Simulation summary

With r²SCAN+rVV10, we obtain for CuTa2S4 (P3m1) a L* (CIELAB colour) of 65, an a* of 1, a CIELAB b* (+ yellow, − blue) of 2 and a chroma (C*ab) of 2.

Calculations on Sc2Rh3Pt3 (#47) with r2SCAN yield a L* (CIELAB colour) of 76, an a* of 10, a CIELAB b* (+ yellow, − blue) of -6 and a chroma (C*ab) of 11.

With r2SCAN, we obtain for Cu4Zn3Al2 (P-3m1) a L* (CIELAB colour) of 84, an a* of -1, a CIELAB b* (+ yellow, − blue) of -3 and a chroma (C*ab) of 3.

With r2SCAN, we obtain for Pt9Cu2In (#123) a L* (CIELAB colour) of 86, an a* of -1, a CIELAB b* (+ yellow, − blue) of 4 and a chroma (C*ab) of 4.